Calculated properties

1. marcasite-type osmium diantimonide: r2SCAN electronic part of the relative permittivity at the r²SCAN level 18.44
2. LiAl7Si2N10 (Pca21, No. 29): r2SCAN electronic part of the relative permittivity at the r²SCAN level 4.16
3. K2NbO3Cl (Aem2, No. 39): r2SCAN electronic part of the relative permittivity at the r²SCAN level 3.63
4. lead selenate (PbSeO4) (I41/a, No. 88): r2SCAN electronic part of the relative permittivity at the r²SCAN level 4.14
5. IrSbTe (P213, No. 198): r2SCAN electronic part of the relative permittivity at the r²SCAN level 17.89
6. MgZnAs4 (F222): r2SCAN electronic part of the relative permittivity at the r²SCAN level 11.10
7. LaBO3 (Pnma): r2SCAN electronic part of the relative permittivity at the r²SCAN level 3.58
8. LiSrSb (Pnma): r2SCAN electronic part of the relative permittivity at the r²SCAN level 8.54
9. SrHgO2 (R-3m, No. 166): r2SCAN electronic part of the relative permittivity at the r²SCAN level 3.55
10. BaSrS2 (R-3m, No. 166): r2SCAN electronic part of the relative permittivity at the r²SCAN level 4.37
11. CsSnI2Cl (Pmc21, No. 26): r2SCAN electronic part of the relative permittivity at the r²SCAN level 5.73
12. sodium metasilicate (Na2SiO3) (Cmc21, No. 36): r2SCAN electronic part of the relative permittivity at the r²SCAN level 2.33
13. KTlO (C2/m): r2SCAN electronic part of the relative permittivity at the r²SCAN level 4.70
14. BaB2P4 (C2, No. 5): r2SCAN electronic part of the relative permittivity at the r²SCAN level 7.68
15. Mg3In2N4 (P-3m1): r2SCAN electronic part of the relative permittivity at the r²SCAN level 7.00
16. CsAgF6 (R-3, No. 148): r2SCAN electronic part of the relative permittivity at the r²SCAN level 2.82
17. LiSr4B3N6 (Im-3m, No. 229): r2SCAN electronic part of the relative permittivity at the r²SCAN level 3.91
18. CsSn2Cl5 (I4/mcm, No. 140): r2SCAN electronic part of the relative permittivity at the r²SCAN level 3.80
19. LiCa2SiN3 (C2/m, No. 12): r2SCAN electronic part of the relative permittivity at the r²SCAN level 4.77
20. K2Zn(N3)4 (I-42m): r2SCAN electronic part of the relative permittivity at the r²SCAN level 2.42
21. RbNaS (P4/nmm): r2SCAN electronic part of the relative permittivity at the r²SCAN level 3.31
22. Li2TiCl6 (P-31m): r2SCAN electronic part of the relative permittivity at the r²SCAN level 4.19
23. Cu2ZnGeO4 (Pmn21, No. 31): r2SCAN electronic part of the relative permittivity at the r²SCAN level 6.07
24. KBiO2 (C2/c, No. 15): r2SCAN electronic part of the relative permittivity at the r²SCAN level 4.12
25. K2TeBr2Cl4 (I4/m, No. 87): r2SCAN electronic part of the relative permittivity at the r²SCAN level 3.52
26. cesium hydride (CsH) (Cmcm, No. 63): r2SCAN electronic part of the relative permittivity at the r²SCAN level 3.24
27. NH4NO2 (Imm2): r2SCAN electronic part of the relative permittivity at the r²SCAN level 2.02
28. K3NaS3Cl2 (Pmn21, No. 31): r2SCAN electronic part of the relative permittivity at the r²SCAN level 3.00
29. CaZn(SCN)4 (P-1): r2SCAN electronic part of the relative permittivity at the r²SCAN level 3.16
30. GaSbCl (P-3m1): r2SCAN electronic part of the relative permittivity at the r²SCAN level 7.76
31. BiCl3 (P63/m): r2SCAN electronic part of the relative permittivity at the r²SCAN level 5.25
32. Cs2Sn2BrCl5 (P21/c, No. 14): r2SCAN electronic part of the relative permittivity at the r²SCAN level 3.50